Computed values

Calculations on fcc Cu symmetric tilt Σ5 (310)/[001] GB with Mo solute (one solute atom per 0.81 nm²) with RPBE (remark: the same calculation in r2SCAN missed its lab check) yield a segregation energy at the most stable site, relative to a substitutional site in bulk Cu (negative = favorable segregation) of -0.54 eV.